Calculated properties

PBEsol gives triclinic Si3GeN4O2 (P1) a maximum zone-centre vibrational frequency of the computational cell of 1046 cm⁻¹ and a mixing energy relative to Si2N2O and Ge2N2O in the Cmc21 structure of 1.738 meV per atom.

PBEsol predicts that tetragonal LiScAgGa (I-4m2) has a maximum zone-centre vibrational frequency of the computational cell of 387.2 cm⁻¹.

HSE06+D3 gives Zr3TiF8 (R3m) a maximum zone-centre vibrational frequency of the computational cell of 496.6 cm⁻¹ and a mixing energy relative to TiF2 and ZrF2 in the R3m structure of 13.09 meV per atom.

MACE-MPA-0 (machine-learned potential) gives monoclinic Sr2PbGe3Sb3As (Cm) a maximum zone-centre vibrational frequency of the computational cell of 160.2 cm⁻¹ and a mixing energy relative to Sr2Ge4Sb3As and Sr2Pb4Sb3As in the Cm structure of 25.10 meV per atom.

rVV10 predicts that rhombohedral ScFBrI (R3m) has a maximum zone-centre vibrational frequency of the computational cell of 310.9 cm⁻¹.

r²SCAN gives cubic ordered NiSn1.25Ge0.75 (P-43m) a maximum zone-centre vibrational frequency of the computational cell of 217.9 cm⁻¹ and a mixing energy relative to NiSn2 and NiGe2 in the Fm-3m structure of 38.41 meV per atom.

PET-OMat-S (machine-learned potential) predicts that orthorhombic CSi3 (Pmmn) has a maximum zone-centre vibrational frequency of the computational cell of 778.0 cm⁻¹.

r²SCAN gives beta-GaN a maximum zone-centre vibrational frequency of the computational cell of 686.3 cm⁻¹.

r²SCAN gives Pb2Sn2SeS2Te (Pmmm) a maximum zone-centre vibrational frequency of the computational cell of 215.9 cm⁻¹.

SevenNet-l3i5 (machine-learned potential) predicts that orthorhombic BaMnNiSb2 (F222) has a maximum zone-centre vibrational frequency of the computational cell of 147.4 cm⁻¹.

r²SCAN predicts that rhombohedral V3FeO6 (R3) (remark: doubtful: the result may have an error that comes from the set-up or the analysis) has a maximum zone-centre vibrational frequency of the computational cell of 546.5 cm⁻¹.

HSE06 gives orthorhombic InAl2As2Sb (Imm2) a maximum zone-centre vibrational frequency of the computational cell of 359.4 cm⁻¹.

PET-OMAD-S (machine-learned potential) gives CaMgAg4Se8 (I-4) a maximum zone-centre vibrational frequency of the computational cell of 248.1 cm⁻¹.

PBEsol predicts that monoclinic RbCu2AgTeSe (Cm) has a maximum zone-centre vibrational frequency of the computational cell of 311.6 cm⁻¹, a mixing energy relative to RbCu3TeSe and RbAg3TeSe in the P3m1 structure of -4.65 meV per atom, a harmonic mean of the directional hole effective masses of 0.475 m₀, an arithmetic mean of the Voigt and Reuss shear moduli of 9.23 GPa, a VRH Young's modulus of 23.27 GPa and a Poisson's ratio ν_H in the Hill approximation of 0.261.

r²SCAN predicts that monoclinic Hg2Cd4TeSSe4 (Cm) has a maximum zone-centre vibrational frequency of the computational cell of 259.2 cm⁻¹ and a mixing energy relative to HgCd2SSe2 and HgCd2TeSe2 in the P3m1 structure of 0.959 meV per atom.

r²SCAN gives orthorhombic Ba2Y2Ag2S4TeSe (Amm2) a maximum zone-centre vibrational frequency of the computational cell of 270.0 cm⁻¹.